DFT results

Co1 Sn4 (P4/nbm, #125), (101) face, 8.3 Å film / HISS+SOC / theoretical band gap 0.00 eV